With r2SCAN, from the Fermi surface, we obtain for Sb4Te5 (P-3m1, #164) a r2SCAN mean plasma frequency ωp of 6.04 eV.
With r2SCAN, from the Fermi surface, we obtain for TlMoS2 (P6_3/mmc, #194) a r2SCAN mean plasma frequency ωp of 4.96 eV.
With r2SCAN, from the Fermi surface, we obtain for Sb5Te4 (P-3m1, #164) a r2SCAN mean plasma frequency ωp of 4.75 eV.
Calculations on BiTaS2 (P63/mmc) with r2SCAN, from the Fermi surface yield a r2SCAN mean plasma frequency ωp of 5.43 eV.
Calculations on SnGe2Te4 (R-3m, #166) with r2SCAN, from the Fermi surface yield a r2SCAN mean plasma frequency ωp of 3.81 eV.
With r2SCAN, from the Fermi surface, we obtain for Bi2Te3-type In2Te3 (R-3m) a r2SCAN mean plasma frequency ωp of 2.80 eV.
With r2SCAN, from the Fermi surface, we obtain for Sn4As (R-3m, #166) a r2SCAN mean plasma frequency ωp of 6.49 eV.
With r2SCAN, from the Fermi surface, we obtain for Ba2IrB (Cmcm, #63) a r2SCAN mean plasma frequency ωp of 3.47 eV.
With r2SCAN, from the Fermi surface, we obtain for PbGe2Te4 (R-3m) a r2SCAN mean plasma frequency ωp of 4.35 eV.
With r2SCAN, from the Fermi surface, we obtain for delta-Sb2Te a r2SCAN mean plasma frequency ωp of 1.38 eV.
With r2SCAN, from the Fermi surface, we obtain for CsBa2Ir (Cmcm, #63) a r2SCAN mean plasma frequency ωp of 2.11 eV.
Calculations on Sn2As3 (R-3m, #166) with r2SCAN, from the Fermi surface yield a r2SCAN mean plasma frequency ωp of 7.49 eV.